First-principles data

Zn₃SSeTe (Imm2) was studied in HSE06, where its cell volume per atom equals 23.9 Å³/atom.

Within PBEsol, a (010) slab of Sr$_2$Ag$_2$Ge (~12 Å thick, indexed on the ordered crystal's axes, outermost Ag replaced by Zn) is found to have an electronic density of states near the Fermi level (within about 0.2 eV) of 0.445 states/eV per atom.

Within LDA, monoclinic Cs$_4$IrO$_4$(0 1 0) surface (C2/m) (6.7 Å thick) is found to have a net magnetic moment μ of 0.33 μ_B/atom.

VP4 (C2/m) was studied in r2SCAN+rVV10, where its electronic density of states near the Fermi level (within about 0.2 eV) equals 0.380 states/eV per atom.

Within r2SCAN+rVV10, the (11-20) surface of Co2PdNi4 (R-3m) (5.0 Å film) is found to have an electronic density of states near the Fermi level (within about 0.2 eV) of 0.927 states/eV per atom, a spin polarization near the Fermi level of -61.26 % and a largest atomic spin magnetic moment of 2.156 μB.

Within HSE06, a neutral vacant Se site (site 2 of 5) in rhombohedral Cd$_2$Zn$_3$Se$_5$ (R3m) (supercell size: 40 atoms) is found to have a calculated widest band gap in the vicinity of the Fermi level of 1.916 eV and a calculated energy separation between the highest filled and lowest empty states of 1.916 eV.

Within r2SCAN, Ir substituting for Co in VCo2Ga (Fm-3m) (6.25% Ir) is found to have an a of 5.747 Å, a mean dopant-site bond length (CN = 8) of 2.549 Å and a volume change per atom of 1.534 %.

Within PBEsol, a (110) slab of GdPdBi (approximately 12 Å thick) is found to have a work function φ of 3.68 eV.

Within LDA, tetragonal WRhNi$_6$(1 0 0) surface (I4/mmm) (5.5 Å thick) is found to have an electronic density of states near the Fermi level (within about 0.2 eV) of 1.484 states/eV per atom, a spin polarization near the Fermi level of -16.11 % and a largest atomic spin magnetic moment of 0.182 μB.

Li substituting for Hf in Hf2Si (I4/mcm) (1 in 16) was studied in r2SCAN+rVV10, where its electronic density of states near the Fermi level (within about 0.4 eV) equals 0.553 states/eV per atom.

Within DD-RSH-CAM, a Ge-for-N substitution (site 1 of 2) in orthorhombic silver tricyanomethanide (Ima2) (sublattice concentration 1/12) (remark: doubtful) is found to have a calculated widest band gap in the vicinity of the Fermi level of 2.119 eV.

Nb2MoGa2 (P4/mbm) was studied in optB88-vdW (remark: doubtful: it includes the strain energy of another functional's geometry), where its enthalpy of formation equals -0.21 eV atom⁻¹.

Within r2SCAN+D3(BJ), tetragonal Rb$_4$SSe (P4/mmm) is found to have a cell volume per atom of 40.2 Å³/atom.

NiAgCu4Al2 (R3m) was studied in r2SCAN+rVV10, where its electronic density of states near the Fermi level (within about 0.2 eV) equals 0.297 states/eV per atom.

A neutral P-on-Sc antisite defect (15-fold site) in hexagonal Sc$_2$Ni$_{12}$P$_7$ (P$\bar{6}$) (42-atom cell, μ$_i$ = μ$_i$(pure element)) was studied in PBEsol, where its ΔE$_f$ equals 4.60 eV.

The (110) surface of Rb2NaCrF6 (Fm-3m) (5.9 Å film) was studied in PBEsol+DMFT, where its largest local d moment surviving at long times in the paramagnet equals 2.922 μB and its maximum instantaneous local moment of a d shell equals 3.006 μB.